DFT (LDA) gives Na$_{2}$LiTlI$_{4}$ in Cmmm, no. 65 (+1% biaxial (010) strain at constant perpendicular cell length) a minimum optical phonon frequency ω$_{min}$ at the Γ point (imaginary modes negative) of 32.40 cm^-1, an average high-frequency dielectric constant of 4.605 and a static refractive index n(0) averaged over directions of 2.146.
MACE-MPA-0 (machine-learned potential) gives Cu8PdPt in P4/m a minimum optical phonon frequency ω$_{min}$ at the Γ point (imaginary modes negative) of 94.91 cm^-1.